According to r2SCAN+rVV10, a nanosheet of GeBiSbTe4 (R3m) (2 monolayers) (remark: doubtful: it includes the strain energy of another functional's geometry) has a cleaving energy of 0.31 J m-2.